PmSe [No. 194]; r2SCAN+rVV10; crystal density 7.09 g/cc; decomposition energy (negative if stable) 96 meV atom⁻¹; D(EF) 0.55 per eV per atom